dried amorphous SiO2, with strained, exposed Si and 1.4 free OH per nm², C atom (in C2H3O2; bonded to 3 H and C) of reacted acetic acid (split into C2H3O2 (on Si) and H (on O)), coverage 0.69 per nm²
functional: r2SCAN+rVV10
remark: one small patch, and a learned potential made the glass; the surface is metastable, as it has a lower form; other products may be lower
C–H bond length: 1.09 Å
d(C–C): 1.49 Å
height h above the top non-H atom of the adsorbate-free slab: 2.4 Å